Calculated properties

Task: estimate the PBEsol result for Mo randomly substituted for Al in CuAl₂ (I4/mcm, tetragonal) (Al-site fraction 18%, overall site fraction 11.9/100) (remark: a cell changed shape, which a film might not allow).
Answer: closest Mo···Mo contact 2.27 angstrom, minimum Mo–Cu nearest-neighbor distance 2.53 angstrom, minimum Mo–Al nearest-neighbor distance 2.50 angstrom, closest Cu···Cu contact 2.32 angstrom, minimum Cu–Al nearest-neighbor distance 2.36 angstrom and closest Al···Al contact 2.56 angstrom

Task: estimate the r2SCAN with HSE06 band edges result for boron-site platinum in zincblende BP (remark: spin-orbit coupling matters here, and is left out; less sure for a partly filled d or f shell).
Answer: transition level ε(+1/0) measured from the VBM 0.88 eV, transition level ε(+1/0) measured down from the CBM 1.08 eV, transition level ε(0/−1) measured from the VBM 1.69 eV and transition level ε(0/−1) measured down from the CBM 0.27 eV

Task: estimate the r2SCAN+rVV10 result for antipolar orthorhombic (Pbca) ZrO2 with Lu on 6.25% of the cation sites and compensating vacancies on 1.56% of the O sites (clamped to the polar phase's (001) plane at -2% biaxial strain, in its own lowest orientation, one quasi-random Zr30Lu2O63 cell).
Answer: cell volume per cation 33.89 Å3 and mean of the two in-plane normal stresses (positive in tension) -0.1 GPa

Q: What does HSE06 ΔSCF on r2SCAN geometries give for an O atom (neighbours Ga at 1.88 Å (which has 4 O), Ga at 1.88 Å (4 O), Ga at 1.94 Å (4 O); 2.22 Å from the defect) at an O vacancy (charge +2; the missing O was bonded to 2 In and 2 Ga; nearest metals Ga at 1.7 Å, Ga at 2.2 Å, In at 2.5 Å, In at 2.9 Å and Ga at 3.1 Å) in a-InGaO (In:Ga = 1:5) (remark: not checked against measurements; a learned potential made the glass; includes a lasting rearrangement of the glass; without the cell's charged background, about 0.2 eV higher per unit of positive charge)?
A: The O 1s BE shift vs. mean O BE of the defect-free film is 1.12 eV.

Q: What does r2SCAN give for nitrogen-site iridium in HfN (Fm3̄m, cubic)?
A: The Bader charge on Ir is -2.10 e, the atomic magnetic moment of iridium is 0 μB, the relaxation volume ΔV_rel is 17.6 Å3 and the nearest Ir–Hf separation is 2.45 angstrom.

Q: What does transition-state theory on RPBE//r2SCAN+rVV10 give for the ligand transfer F* + HCl → Cl* + HF, which hands Cl to a top Hf atom (originally bonded to 6 F) on HfF₄(1̄11) (1.78 nm^2 surface supercell) (remark: r2SCAN+rVV10 missed its lab check on barriers; the barrier may be largely the molecule's release from another site)?
A: The log10 of the rate per empty site in s⁻¹ for gas-phase reactant at 1 Torr crossing the barrier at 150 °C is -3.2, the log10 of the rate per empty site in s⁻¹ for gas-phase reactant at 1 Torr crossing the barrier at 250 °C is -2.2 and the log10 of the rate per empty site in s⁻¹ for gas-phase reactant at 1 Torr crossing the barrier at 350 °C is -1.4.

Q: What does ωB97M-V/C-PCM//B3LYP-D4 give for the aqueous cleavage of the Si-Sb bond of Si(OH)3-SbH2 (a cluster model of antimony-doped silicon) by HF (associative pathway, 3 additional explicit waters, etchant concentration 1 mol/L) (remark: this method missed its lab check)?
A: The Gibbs free energy of the reactant complex relative to the separated reactants at 25 °C is 21.4 kJ mol⁻¹, the relative Gibbs free energy of TS1 (Si-F bond forming and 2 H transfers, 25 °C, separated reactants set to zero) is 65.6 kJ mol⁻¹, the free-energy difference at 25 °C (first intermediate, an adduct, minus separated reactants) is 38.8 kJ mol⁻¹, the free energy of the second transition state (Si–Sb bond breaking) relative to the isolated reactants at 25 °C is 50.8 kJ mol⁻¹, the G_rel of intermediate 2 after bond scission and attachment of a new group to the center (25 °C, reference: separated reactants) is 13.4 kJ mol⁻¹ and the G(TS3, H transfer) − G(isolated reactants) at 25 °C is 13.7 kJ mol⁻¹.

Q: What does ωB97M-V//ωB97X-D3(BJ) give for the gas-phase dissociative ionization e⁻ + NbCl4(NHtBu) → NbCl4⁺ + NHtBu + 2 e⁻ (remark: not checked against measurements)?
A: The 0 K thermochemical limit for the reaction is 10.48 eV.

Task: estimate the DD-PBE0 result for a-InGaZnO₄:F_i (remark: a learned potential made the glass; not checked against measurements; a lower hop is often missed; one hop doesn't show how mobile it is).
Answer: σ_site of the lowest single-jump barrier for F migration, charge -1 0.38 eV

Q: What does r2SCAN-D4/SMD//B3LYP-D4 with no outer waters give for the aqueous conversion of [TiO(C9H7NO)(H2O)4]²⁺ (distorted octahedral, singlet, ligand bound by 1 phenolic O, protonated at ring N) to [TiO(C9H7NO)(H2O)3]²⁺ (trigonal bipyramidal, singlet, ligand bound by 1 phenolic O, protonated at ring N) (balanced by liquid water; ligand, in any protonation state: 8-hydroxyquinolinate) (remark: not checked against measurements)?
A: The standard ΔG at 25 °C is 6.1 kJ mol⁻¹.

Task: estimate the optB88-vdW//rev-vdW-DF2 result for the elementary step TiF₃* → TiF₂* + F* at the Si/Ti-terminated (0001) surface of Ti₅Si₃ (remark: this method puts whole depositions too far uphill; the program warned about an electronic state).
Answer: energy change of the surface reaction, each species adsorbed on its own -0.41 eV

Task: estimate the HSE06 ΔSCF result for a Ga atom (bonded to 3 N at 1.89 to 1.91 Å and 1 Cl at 2.40 Å; bonded to the added Cl; 1.2 Å into the GaN from the interface at the Ga face (0001) of GaN) at a Ga dangling bond (backed by three N) with added Cl (charge +2; at the interface at the Ga face (0001) of GaN) in a stack of Al₂SiO₅/GaN(0001) interface (remark: atoms' shifts narrowly missed their lab check; one small model of the interface; includes a wider rearrangement of the stack; atoms move off their sites).
Answer: Ga 2p XPS peak shift towards higher binding energy from the mean peak position inside defect-free GaN 1.32 eV

Task: estimate the transition-state theory with Eckart tunneling on PBE0-D3(BJ)//ωB97X-D3(BJ) result for the homogeneous gas-phase protolytic reaction between SiCl(CH₃)₂(OH) and H₂O producing SiCl(CH₃)(OH)₂ and CH₄ (remark: the same calculation in ωB97M-V missed its lab check on rates).
Answer: log₁₀ of the second-order rate constant (cm³ molecule⁻¹ s⁻¹) in the infinite-pressure limit at 100 °C -36.0, log₁₀ of the second-order rate constant (cm³ molecule⁻¹ s⁻¹) in the infinite-pressure limit at 200 °C -31.6, log₁₀ of the second-order rate constant (cm³ molecule⁻¹ s⁻¹) in the infinite-pressure limit at 300 °C -28.7 and log₁₀ of the second-order rate constant (cm³ molecule⁻¹ s⁻¹) in the infinite-pressure limit at 400 °C -26.6

Q: What does RPBE//rev-vdW-DF2 give for dissociation of adsorbed Si₂Cl₆ into 2 adsorbed SiCl₃ on the Co/Si-terminated CoSi₂(110) surface (remark: DFT didn't follow the whole path; the reactant is unbound in this method, so this means little)?
A: The Ea from the adsorbed reactant is 0.67 eV.

Task: estimate the r2SCAN+rVV10 + harmonic transition-state theory result for a •O=Al2 center near the interface of a-Al₂O₃ with single-layer MoS₂ (1.7 Å into the amorphous Al2O3 from interface 1, total charge 0, reaction: O-H + H′2 → O-H′ + HH′) (remark: one path at one site in one model; an end point may not be fully relaxed; more than one step, with one saddle converged; the path dips below its start; only H's modes are counted; no tunnelling; not checked against measurements).
Answer: forward H/D kinetic isotope effect at 125 °C 4.4 and forward H/D kinetic isotope effect at 400 °C 3.2

Task: estimate the G0W0@ωB97X-D3(BJ)//ωB97X-D3(BJ) result for gaseous GaMe2(OSiMe3) (name: dimethyl(trimethylsiloxo)gallium).
Answer: ionisation energy of occupied level 1, counted from the highest, degenerate levels grouped 9.8 eV

Q: What does HSE06 on r2SCAN+rVV10 geometries give for GaN, layered hexagonal, buckling suppressed by constraint, cation-site dopants Ca (16.7%) and Si (16.7%) (in-plane cell vectors of the wurtzite phase's (0001) plane scaled by 0% biaxial strain, one special quasi-random Ga₃₂Ca₈Si₈N₄₈ cell) (remark: this method missed its lab check)?
A: The calculated VBM–CBM gap (counting any defect levels) is 2.25 eV.

Q: What does harmonic transition-state theory on RPBE//rev-vdW-DF2 give for the reaction CH3C(O)2CHC(CH)O* + O* → CH3C(O)2CHC(C)O* + OH* on Ir(100)?
A: The common logarithm of the rate constant of the forward reaction in s⁻¹ per site, at 200 °C and unit coverages is 2.4, the common logarithm of the rate constant of the forward reaction in s⁻¹ per site, at 300 °C and unit coverages is 4.3, the common logarithm of the rate constant of the forward reaction in s⁻¹ per site, at 400 °C and unit coverages is 5.6 and the log10 of the reverse reaction rate per site in s⁻¹ at unit coverages and 300 °C is 1.3.

Q: What does PBEsol give for the m-WO₃(001)-supported Mo_5 cluster (bare support) (best structure from the search, no reaction with the substrate) (remark: the same calculation in r2SCAN+rVV10 missed its lab check; includes a change of depth between the clusters; rests on an intact structure that is metastable against reacting with the surface)?
A: The fragmentation energy into adsorbed clusters of 3 and 2 atoms is -0.13 eV.

Q: What does RPBE give for a single Mo adatom on Al(111) with Pt in a quarter of its top layer (remark: not checked against measurements; the search for paths was incomplete; a lower site may have been missed; the adatom is metastable, as it's lower once it enters or rearranges the surface; it may sink or react before it hops; a saddle lies slightly off the traced path; the added element's arrangement is assumed)?
A: The exchange diffusion barrier with a surface atom is 0.084 eV.

Q: What does HSE06-D3(BJ)//r2SCAN+rVV10 give for the reaction Cl* → Cl(g) (desorption of a radical) at a surface Si atom on otherwise H-covered 3C-SiC(001)-2×1 (a neighbouring Si bears H, 1.52 nm² cell) (remark: not checked against measurements)?
A: The E_des is 4.63 eV.

Task: estimate the binary-encounter-Bethe (BEB) theory on G0W0 levels//ωB97X-D3(BJ) result for gaseous GaMe3(CO) (name: carbonyltrimethylgallium) (remark: this method missed its lab check).
Answer: maximum total electron-impact ionization cross section 16.1 Å²

Task: estimate the HSE06 on r2SCAN geometries result for an O atom (bonded to 2 Ga and 1 Zn; 3.51 Å from the defect) at an O vacancy (charge +2; the missing O was bonded to 2 Ga and 1 Zn; nearest metals Ga at 1.8 Å, Zn at 2.4 Å, Ga at 2.5 Å, Ga at 3.2 Å and Ga at 3.5 Å) in a-GaZnO (Ga:Zn = 5:1) (remark: such values missed their lab check; a learned potential made the glass).
Answer: C_Q (e²qQ/h) of ¹⁷O -5.97 MHz

Task: estimate the HSE06 result for gallium-site lithium complexed with gallium-site tin in GaN (charge 0, spin 1/2, about C1 symmetry, nucleus: N with 4 Ga at 1.95 Å, 2.99 Å from the atom with the most spin).
Answer: ¹⁴N isotropic hyperfine coupling constant 4.13 MHz, ¹⁴N anisotropic hyperfine constant b (A∥ = a + 2b) 2.64 MHz, ¹⁴N NQCC 0.18 MHz, asymmetry parameter of the electric-field-gradient (EFG) tensor 0.45, Voronoi spin population of the atom 0.046 electrons and s-orbital spin population in the atom's PAW sphere 0.002 electrons